DFT results

gaseous [Cu(OiPr)]2
functional: PBE0-D3(BJ)
shortest Cu-O distance, centre to ligand: 1.806 Å
r_max(Cu–O), central atom to ligand: 1.902 Å
intrinsic atomic orbital charge on the central Cu: 0.67 e
Bader charge of the central Cu atom: 0.59 e
through-space distance between the two central atoms: 2.326 Å

gaseous Cu(acac)(CO)⁺, doublet, cation of: (acetylacetonato)(carbonyl)copper
functional: ωB97X-D3(BJ)
length of the shortest bond between central Cu and ligand O: 2.028 Å
largest Cu–O separation between centre and ligand: 2.035 Å
central atom–ligand distance d(Cu–C): 1.868 Å
smallest ∠(C–Cu–O): 135 deg
maximum C–Cu–O valence angle: 136 deg
bond angle ∠(O–Cu–O): 89 deg